DFT results

| Compound | Symmetry | Theory | Result |
|---|---|---|---|
| GaIn2BiS6 | P21/m | HSE06 hybrid DFT | clamped-ion dielectric permittivity ε(∞) 6.88; refractive index 2.62; birefringence magnitude 0.238; sub-gap reflectivity R 0.201; electronic dipole polarizability 36.8 Å³ per formula unit |
| Ba2ZnSbN | P21/m | HSE06 hybrid DFT | clamped-ion dielectric permittivity ε(∞) 7.98; refractive index 2.82; birefringence magnitude 0.571; sub-gap reflectivity R 0.228; electronic dipole polarizability 23.6 Å³ per formula unit |
| NbZrCrO6 | P42nm | HSE06 hybrid DFT | clamped-ion dielectric permittivity ε(∞) 5.04; refractive index 2.24; birefringence magnitude 0.135; sub-gap reflectivity R 0.147; electronic dipole polarizability 14.2 Å³ per formula unit |
| FeKCl3 | Pnma | r2SCAN+U and HSE06 | clamped-ion dielectric permittivity ε(∞) 2.93; phonon contribution to the static permittivity 3.86; refractive index 1.71; birefringence magnitude 0.043; sub-gap reflectivity R 0.069; electronic dipole polarizability 11.2 Å³ per formula unit |